{"formula": "LaAgSi2", "sg": "Cmcm", "case": "(021) surface", "xc": "PBEsol", "work function [eV]": 2.8}
{"formula": "BaGaGe(10-13) surface", "sg": "#194", "xc": "r2SCAN", "work function [eV]": 3.0}
{"formula": "Mg3AuGa3(11-2) surface", "sg": "#12", "xc": "r2SCAN", "work function [eV]": 3.9}
{"formula": "Cu3Ga(021) surface", "sg": "#59", "xc": "r2SCAN", "work function [eV]": 4.7}
{"formula": "Nb5Ga4", "sg": "P63/mcm", "case": "(10-11) surface", "xc": "LDA", "work function [eV]": 4.3}
{"formula": "LaPd3Si2(201) surface", "sg": "#12", "xc": "r2SCAN", "work function [eV]": 2.7}
{"formula": "CaFe2SiC(112) surface", "sg": "#63", "xc": "r2SCAN", "work function [eV]": 3.8}
{"formula": "dihafnium sulfide (Hf2S)", "sg": "#194", "case": "(10-10) surface plane", "xc": "r2SCAN", "work function [eV]": 4.2}
{"formula": "TiMoB(150) surface", "sg": "#63", "xc": "r²SCAN+rVV10", "work function [eV]": 4.7}
{"formula": "Zr6ZnGa(113) surface", "sg": "#123", "xc": "r2SCAN", "work function [eV]": 3.8}
{"formula": "Mn4Fe3Al(111) surface", "sg": "#12", "xc": "r2SCAN", "work function [eV]": 4.1}
{"formula": "LiMgAg3(112) surface", "sg": "#11", "xc": "r2SCAN", "work function [eV]": 3.9}
{"formula": "NbMoN2", "sg": "Pmmn", "case": "(101) surface", "xc": "r2SCAN", "work function [eV]": 4.0}
{"formula": "Ca3NiSn3(20-1) surface", "sg": "#12", "case": "no spin", "xc": "r2SCAN", "work function [eV]": 2.7}
{"formula": "Sc4CoRu3(114) surface", "sg": "#139", "xc": "r2SCAN", "work function [eV]": 4.0}
{"formula": "AuSn3Se2(0001) surface", "sg": "#164", "xc": "r²SCAN+rVV10", "work function [eV]": 4.2}
{"formula": "Cu5Au4(110) surface", "sg": "#139", "xc": "r2SCAN", "work function [eV]": 4.8}
{"formula": "HoGeSi(111) surface", "sg": "#63", "xc": "LDA", "work function [eV]": 4.0}
{"formula": "MgRh2Ge(331) surface", "sg": "#225", "xc": "r2SCAN", "work function [eV]": 4.2}
{"formula": "Pd6B(101) surface", "sg": "#15", "xc": "r2SCAN", "work function [eV]": 5.0}
{"formula": "ZrCuGa", "sg": "P63/mmc", "case": "(11-24) surface", "xc": "r2SCAN", "work function [eV]": 3.9}
{"formula": "Zr5Sn3P", "sg": "P63/mcm", "case": "(21-30) surface", "xc": "r2SCAN", "work function [eV]": 4.2}
{"formula": "Ta2V3Os", "sg": "P63/mmc", "case": "(10-11) surface", "xc": "r2SCAN", "work function [eV]": 3.9}
{"formula": "Ca2In(210) surface", "sg": "#62", "xc": "r²SCAN+rVV10", "work function [eV]": 3.1}
{"formula": "HfSe(11-22) surface", "sg": "#187", "xc": "r2SCAN", "work function [eV]": 3.2}
{"formula": "La2TlIn(212) surface", "sg": "#123", "xc": "r2SCAN", "work function [eV]": 2.9}
{"formula": "LiPdSi", "sg": "P63/mmc", "case": "(10-12) surface", "xc": "r2SCAN", "work function [eV]": 4.1}
{"formula": "CeGa2Al2(001) surface", "sg": "#139", "xc": "r2SCAN", "work function [eV]": 2.8}
{"formula": "Zr7N8", "sg": "P-1", "case": "(120) surface", "xc": "r2SCAN", "work function [eV]": 2.3}
{"formula": "RuAl2(001) surface", "sg": "#139", "xc": "r2SCAN", "work function [eV]": 2.9}
{"formula": "Co3GaPb2(10-11) surface", "sg": "#191", "xc": "r2SCAN", "work function [eV]": 4.0}
{"formula": "Sc2V2C3", "sg": "C2/m", "case": "(001) surface", "xc": "r²SCAN+rVV10", "work function [eV]": 4.0}